DFT results

Task: estimate the r²SCAN result for hexagonal Ba₂Ca₃Al₅Sn (P6̄m2, No. 187).
Answer: bare intraband plasma frequency ħω_p 2.15 eV, lowest unscreened intraband plasma energy over electric-field directions 1.51 eV, lowest plasmon energy ħω_pl 10.99 eV, solar absorptivity of the opaque material 44 %, fraction of daylight transmitted by a 10-nm-thick film 24 % and width of the hyperbolic region 0.00 eV

Task: estimate the r²SCAN result for monoclinic Mg₃CuAu₆ (P2₁/m, No. 11).
Answer: plasma frequency 5.94 eV, square root of the mean-square Fermi velocity 9.33 ×10⁵ m/s, product of resistivity and mean free path 13.8 ×10⁻¹⁶ Ω m², ωp,min 4.81 eV, maximum plasma frequency 7.12 eV and resistivity × MFP along the best axis 9.98 ×10⁻¹⁶ Ω m²